DFT results

PBE gives Mo substituting for W in WTeO6 (R-3) (under +1% of biaxial strain in the (0001) plane (on the ordered crystal's own axes), 1 in 4) (remark: doubtful) a substitutional energy of 1.0 eV.
PBEsol gives Sc_{Ta} (site 3 of 3) in Mo3WTa3 (R3m) (-2.25% (0001) epitaxial strain, dopant fraction 1/12) a substitutional energy of 0.9 eV.
PET-OMat-S (machine-learned potential) predicts that substitutional vanadium on the zirconium site in zirconium diphosphide (Pnma) (on 1 of 8 sublattice sites) has a substitutional energy of 2.1 eV.
PBEsol predicts that Se_{Cl} in Cd2PCl (R3m) ((0001) biaxial strain ε∥ = +2.4% (ordered-cell indexing), 1 of 7 sublattice sites) has a substitutional energy of 0.2 eV.
PBEsol predicts that S substituting for N (next to 2 Nb and 4 Ti) in Ti4NbN5 (C2/m) (1 in 15) has a substitutional energy of 2.9 eV.
PET-OMAD-S+D3(BJ) (machine-learned potential) predicts that Ti_{Hf} (site 1 of 3) in Hf3SSe5 (P3m1) (on 1 of 12 sublattice sites) has a substitutional energy of 0.9 eV.
PBE+D3(BJ) gives Mg substituting for Al in GaAlInP3 (P3m1) (1 in 4) (remark: doubtful: it includes the strain energy of another functional's geometry) a substitutional energy of 0.9 eV.
PBE predicts that C substituting for N (site 3 of 4) in alpha-Si3N4 (P31c) (1 in 16) has a substitutional energy of 3.6 eV.